First-principles data

With r2SCAN+rVV10, we obtain for one H2O molecule in amorphous La$_{2}$Si$_{2}$O$_{7}$ network (at one cell's bottleneck, in a ring of 2 La, 3 Si and 5 O atoms, centred 1.6 Å from the nearest atom of the undisturbed glass, closest contact H to O 1.39 Å) (remark: a learned potential made the glass; bonds of the glass change; for the intact gas, which may also react with the glass; a lower path may be missing) a hop distance over the barrier of 2.4 angstrom, a greatest start-to-end displacement of an atom of the glass matrix in the activated hop of 0.9 angstrom, a single-hop migration barrier from the shallower site (coarser settings) of 0.24 eV and an energy barrier for that single jump from its lower-energy side at coarser settings of 1.01 eV.